{"compound": "t-HfO2 (100) slab in vacuum (P42/nmc, 8 cation layers)", "system": "indexed with a = 3.6 Å, b = 3.6 Å, c = 5.2 Å, no adsorbates", "method": "LDA on r²SCAN+rVV10 geometries", "remark": "not checked against measurements; the film left that phase as it relaxed, and what it became depends on the search", "slab energy in excess of the bulk crystal divided by the total area of both surfaces [J/m2]": 1.492, "energy above the bulk monoclinic (P21/c) polymorph [meV per cation]": 542.7, "vacuum-level difference ΔE_vac between the two sides (absolute value) [eV]": 0.00}
{"compound": "a free-standing (111) film of 2 cation layers cut from polar orthorhombic (Pca21) ZrO2", "system": "polar axis c, with 4 × (O replaced by 2 F) on each face per 46 Å² cell, faces named by its polarization as cut", "method": "r²SCAN on r²SCAN+rVV10 geometries", "remark": "not checked against measurements; the film left that phase as it relaxed, and what it became depends on the search; the phase may yet survive in DFT", "area-normalized excess energy ΔE/2A (average of both faces, relative to the crystal and free HF and H2O at 0 K) [J/m2]": -1.235, "energy above the monoclinic bulk (space group P21/c), with HF and H2O referenced to the free molecules at 0 K [meV per cation]": -831.7, "energy of the exchange reaction between the bare film and HF, evolving H2O, per O replaced by 2 F (negative if exothermic) [eV]": -1.760, "vacuum-level shift on going from the negatively to the positively polarised face [eV]": 0.43}
{"compound": "freestanding (100)-oriented Hf0.5Zr0.5O2 thin film 2 cation layers thick, cut from the ferroelectric orthorhombic Pca2_1 phase", "system": "polar c axis, alternating Hf/Zr layers, bare surfaces named for the polarization before relaxation", "method": "r²SCAN+rVV10", "remark": "not checked against measurements; the film left that phase as it relaxed, and what it became depends on the search", "slab energy in excess of the bulk crystal divided by the total area of both surfaces [J/m2]": 1.636, "energy above the bulk monoclinic (P21/c) polymorph [meV per cation]": 1340.8, "vacuum-level shift on going from the negatively to the positively polarised face [eV]": 0.00}